Computed values

Within r2SCAN+rVV10, Hg2Zn3Se3Te2 in R3m (remark: doubtful: it includes the strain energy of another functional's geometry) is found to have a formation enthalpy of -0.4 eV/atom.